{"compound": "Si(100)-(2×1), with one I on each dimer atom", "system": "etch step (*Si)2(*SiI)SiI + I2(g) → (*Si)(*SiI)SiI2 + *SiI (I2 breaking the Si-Si back bond), 1.18 nm² cell", "method": "transition-state theory on rev-vdW-DF2//r2SCAN+rVV10", "remark": "r2SCAN+rVV10 missed its lab check on barriers; a higher saddle may lie on the way; a lower path may exist; includes the strain of a crowded layer", "log10(r/s⁻¹) for barrier crossing per vacant site from the gas at 1 Torr and 25 °C": -36.0, "log10(r/s⁻¹) for barrier crossing per vacant site from the gas at 1 Torr and 250 °C": -20.0, "log10(r/s⁻¹) for barrier crossing per vacant site from the gas at 1 Torr and 600 °C": -11.4, "log10(k/s⁻¹) for barrier crossing from the adsorbed state at 25 °C": -30.5, "log10(k/s⁻¹) for barrier crossing from the adsorbed state at 250 °C": -12.4, "log10(k/s⁻¹) for barrier crossing from the adsorbed state at 600 °C": -2.8}